Calculated properties

Within HSE06 (partly with r2SCAN force constants) + T-matrix and Boltzmann transport, Si-site Ir in 4H-SiC [P6_3mc] (4H polytype, Si(h) site, q = +1, no phonon-carrier scattering, defect concentration 1×10²⁰ cm⁻³) (remark: the same calculation in r2SCAN missed its lab check on dopants that give free carriers; from a small supercell, whose images affect the defect strongly) is found to have a mean phonon-defect scattering rate from the mass change alone (2 THz) of 4.0 ns⁻¹, a mean phonon-defect scattering rate from the mass change alone (3 THz) of 50 ns⁻¹, a mean phonon-defect scattering rate from the mass change alone (4 THz) of 710 ns⁻¹, a mean phonon-defect scattering rate from the mass change alone (6 THz) of 140 ns⁻¹, a mean phonon-defect scattering rate from the mass change alone (8 THz) of 63 ns⁻¹ and a mean phonon-defect scattering rate from the mass change alone (12 THz) of 69 ns⁻¹.

Sn-site Er in rutile SnO2 [P4_2/mnm] (q = -1, defect density 1×10²⁰ cm⁻³, without phonon-carrier scattering) was studied in PBEsol (partly with r2SCAN force constants) + T-matrix and Boltzmann transport (remark: the same calculation in r2SCAN missed its lab check on dopants that give free carriers), where its mean phonon-defect scattering rate from the mass change alone (1.5 THz) equals 0.20 ns⁻¹, its mean phonon-defect scattering rate from the mass change alone (2 THz) equals 0.97 ns⁻¹, its mean phonon-defect scattering rate from the mass change alone (3 THz) equals 14 ns⁻¹, its mean phonon-defect scattering rate from the mass change alone (4 THz) equals 8.8 ns⁻¹, its mean phonon-defect scattering rate from the mass change alone (6 THz) equals 5.9 ns⁻¹ and its mean phonon-defect scattering rate from the mass change alone (8 THz) equals 11 ns⁻¹.

Ga-site Co in beta-Ga2O3 (Ga(oct) site, charge state 0, [defect] = 1 × 10²⁰ cm⁻³) was studied in PBEsol (partly with r2SCAN force constants) + T-matrix and Boltzmann transport (remark: the same calculation in r2SCAN missed its lab check), where its mean phonon-defect scattering rate from the mass change alone (1.5 THz) equals 0.012 ns⁻¹, its mean phonon-defect scattering rate from the mass change alone (2 THz) equals 0.046 ns⁻¹, its mean phonon-defect scattering rate from the mass change alone (3 THz) equals 0.21 ns⁻¹, its mean phonon-defect scattering rate from the mass change alone (4 THz) equals 1.7 ns⁻¹ and its mean phonon-defect scattering rate from the mass change alone (6 THz) equals 2.0 ns⁻¹.

Within r2SCAN + T-matrix and Boltzmann transport, As-site Se in c-BAs (q = +1, defect density 1×10²⁰ cm⁻³, without phonon-carrier scattering) (remark: this method missed its lab check on dopants that give free carriers) is found to have a mean phonon-defect scattering rate from the mass change alone (1.5 THz) of 0.00069 ns⁻¹, a mean phonon-defect scattering rate from the mass change alone (2 THz) of 0.0024 ns⁻¹, a mean phonon-defect scattering rate from the mass change alone (3 THz) of 0.016 ns⁻¹, a mean phonon-defect scattering rate from the mass change alone (4 THz) of 0.095 ns⁻¹, a mean phonon-defect scattering rate from the mass change alone (6 THz) of 0.60 ns⁻¹ and a mean phonon-defect scattering rate from the mass change alone (8 THz) of 0.73 ns⁻¹.